Calculated properties

Q: What does GGA-PBE give for MnCo7 (Cmm2) (+3% uniaxial strain along [100], other dimensions held)?
A: The density of states within about 0.2 eV of the Fermi level is 1.182 states/eV per atom, the spin polarisation near the Fermi level is -45.60 %, the largest spin moment on one atom is 2.879 μB, the energy relative to the unstrained cell is 8.577 meV/atom and the uniaxial stress, positive in tension is 7.717 GPa.

Q: What does PET-OMat-S (machine-learned potential) give for La3Ir2 (R-3, rhombohedral)?
A: The formation energy is -0.70 eV/atom.